Computed values

When Ni₃Y₂AsCl [R3m, #160] (keeping the Y₂Ni₃PCl lattice) is calculated with PBEsol, the density of states N(E) averaged over approximately E_F ± 0.2 eV is 0.525 states/eV per atom.